Simulation summary

TaTiSi<sub>4</sub> (P2/c), 2:2 superlattice by DFT (r2SCAN) => average distance between Ti and its 10 nearest neighbours 2.677 Å, average distance between Ta and its 10 nearest neighbours 2.699 Å